First-principles data

crystal; symmetry; method; energy separation ΔE to the next valence band [eV]
LiO₂Rb₅Se; P4/mmm, tetragonal; r2SCAN+rVV10; 0.00
Cl₂HK; I4/mcm, tetragonal; r2SCAN+rVV10; 0.00
C₁₄H₆Br₂O₂; P1̄, triclinic; r2SCAN+rVV10; 0.11
ordered BiOI₀.₅Br₀.₅; P4mm, tetragonal; r2SCAN+rVV10; 0.39
FO₄VZr; C2/m, monoclinic; r²SCAN; 0.21
ClLuO₃Ti; C2/m, monoclinic; r²SCAN; 0.03
Br₅Cs₂NbS; I4mm, tetragonal; r2SCAN+rVV10; 0.00
Li₄S₈Sn₃; R3̄m, rhombohedral; r²SCAN; 0.00
C₁₅H₁₈N₂O₃; P1̄, triclinic; r2SCAN+rVV10; 0.00
Cs2GeCl5F; I4mm; r2SCAN+rVV10; 0.17
RbSTl; Pnma, orthorhombic; r2SCAN+rVV10; 0.00
β-silver vanadium trioxide; C2/m, monoclinic; r²SCAN; 0.00
Ba₅In₂Sb₆; Pbam, orthorhombic; r2SCAN+rVV10; 0.00
HNa₂O₅PZn; P2₁/c, monoclinic; r²SCAN; 0.00
CaCl₆RbSc; P3̄1c, trigonal; r2SCAN+rVV10; 0.00
CsKPtS₂; Imm2, orthorhombic; r2SCAN+rVV10; 1.08
C₁₈H₁₀N₄; C2/c, monoclinic; r2SCAN+rVV10; 0.24
Cu₂C₄N₂H₄SI₂; P1̄, triclinic; r2SCAN+rVV10; 0.07
germanium oxide (GeO₂); C2/m, monoclinic; r²SCAN; 0.10
HIO₈S₂; P2₁/c, monoclinic; r2SCAN+rVV10; 0.00
Ba3PbBr8; I4/mmm; r2SCAN+rVV10; 0.00
Cs3Hg2CdF9; P-3m1; r²SCAN; 0.00
AgCl₄HgLi; Imma, orthorhombic; r²SCAN; 0.00
PbCPH₆Br₃; Pm, monoclinic; r2SCAN+rVV10; 1.17